Mo$_2$WAl (space group Imm2, orthorhombic) by EAM (force field) → transverse speed of sound in a polycrystal 2.871 km/s, elastic Debye temperature 377.9 K